Simulation summary

RuMoV2 (Fm-3m, cubic) | PBEsol | volume: 13.5 Å³/atom
CaTeO4 (Pbcn, orthorhombic) | r2SCAN | magnetic moment: 0.00 μB/atom
CuGeAsTe (Pca2_1, orthorhombic), elements: metals | r2SCAN | lowest antisite pair formation energy: 0.75 eV
ZrBaN2 (P4/nmm, tetragonal) | r2SCAN | theoretical density: 5.83 g/cc | decomposition energy (negative if stable): -136 meV/atom | cohesive energy: 5.86 eV/atom
CoZrBC (P4/nmm, tetragonal) | r2SCAN | calculated electronic band gap: 0.00 eV
Ti15ZrO32 (P-4m2, tetragonal) | r²SCANh | E_f: -3.38 eV/atom
MnCdI4 (C2/m, monoclinic) | r²SCAN+U+rVV10 | bulk elastic modulus: 19 GPa
CdLaRbS3 (Cmcm, orthorhombic) | r²SCAN+rVV10 | E_f: -1.69 eV/atom
Ni5Ge2 (P6_3cm, hexagonal) | PBEsol | bulk elastic modulus: 203 GPa
Mg3ZnSe4 (P-43m), carriers: holes | PBEsol, with HSE06's band energies | full-matrix-element hole mobility along the axis where it is largest: 21 cm² V⁻¹ s⁻¹ | μ(m*_DOS/m_0)^(3/2) for holes: 51 cm² V⁻¹ s⁻¹ | hole transport relaxation time τ_h: 14 fs | magnitude of the Seebeck coefficient at a hole concentration of 10¹⁸ cm⁻³ in that model: 520 μV K⁻¹ | acoustic scattering fraction of the p-type resistivity ρ_ac/ρ (nearest 5%): 15 % | density of states effective mass m*_d of holes from HSE06 bands: 1.78 m₀
Ru2Sc (P6_3/mmc, hexagonal) | r²SCAN+rVV10 | E_f: -0.39 eV/atom
hexagonal ZrP (P6_3/mmc, hexagonal) | r2SCAN | theoretical density: 5.42 g/cc | decomposition energy (negative if stable): -268 meV/atom | cohesive energy: 6.10 eV/atom | density of states at the Fermi energy: 0.31 per eV per atom; vs expt.: density 5.57 g/cm³ (β, X-ray)
GeSb2Te4 (R-3m) | HSE06+D3 | E_f: -0.12 eV/atom; vs expt.: formation enthalpy -79.14 kJ/mol (layered tetradymite-like, 298 K, silver-saturated, extrapolated from 455-505 K, EMF of galvanic cells)
Co3Fe2Er (P6/mmm, hexagonal) | r2SCAN | theoretical density: 9.04 g/cc | decomposition energy (negative if stable): 36 meV/atom | density of states at the Fermi energy: 0.47 per eV per atom
Cr2ZnO4 (Fd-3m, cubic) | r2SCAN | largest atomic magnetic moment: 2.40 μB | saturation magnetic polarisation J_s: 0.00 T | energy gain of the FM state over the most stable alternative spin configuration: -38 meV per magnetic atom
CdC6O4N2H2 (P2_1/c, monoclinic) | r²SCAN+rVV10 | theoretical density: 2.88 g/cc | decomposition energy (negative if stable): 225 meV/atom | cohesive energy: 5.41 eV/atom
WNiP (P-62m), (11-21) surface | r2SCAN | E_ad (intact H2S, r2SCAN): -1.23 eV
Ru5Hf4Dy (P4/mmm, tetragonal) | r2SCAN | bulk elastic modulus: 186 GPa
MoBa3N3 (P6_3/m, hexagonal) | r2SCAN | E_f: -0.91 eV/atom
TiW2Re (Immm), (015) surface | r2SCAN | work function: 4.09 eV
defect chalcopyrite HgGa2S4 (I-4) | r2SCAN | E_f: -0.68 eV/atom
ErTa3C4 (Cmmm) | r2SCAN | bulk elastic modulus: 284 GPa
GeAs4Te8 (F-43m, cubic), start: HSE06 | GW (G₀W₀@HSE06) | calculated electronic band gap: 0.30 eV
In2CdS4 (Fd-3m, cubic) | r²SCAN+rVV10 | E_f: -0.82 eV/atom
Zr2Mn3Ni (R-3m), (01-12) surface | r2SCAN | surface formation energy: 2.08 J/m2
SrZrP2O8 (P-1, triclinic) | HSE06 | calculated electronic band gap: 6.14 eV
AlMnCo2 (P4/mmm, tetragonal) | r2SCAN | magnetic moment: 0.00 μB/atom; vs expt.: AlMnCo2 (Fm-3m): saturation moment per atom 1 μB
L21 AlTiFe2, (3 1 1) surface | r2SCAN | work function: 3.77 eV
Co4ZnGa11 (P2/m) | r²SCAN+rVV10 | elongation of the Wulff polyhedron: 1.05 | flatness of the minimum-surface-energy crystal shape: 1.036 | area-weighted mean surface energy from the Wulff construction: 1.43 J/m2 | energy of formation of a 5 nm nanocrystal: -0.023 eV/atom | Wadell sphericity of the Wulff polyhedron: 0.94
SiSe (Cmc2_1, orthorhombic) | r²SCAN+rVV10 for the defects, against the other code's G0W0 band edges | p-type pinning level above the G0W0 valence band edge: -0.80 eV | depth of the n-type pinning level below the G₀W₀ quasiparticle CBM: -0.48 eV
LaMg4Ag2 (P42/mnm) | r²SCAN+rVV10 | volume: 22.7 Å³/atom
Ni21Ti2B6 (Fm-3m, cubic) | r2SCAN | volume: 9.7 Å³/atom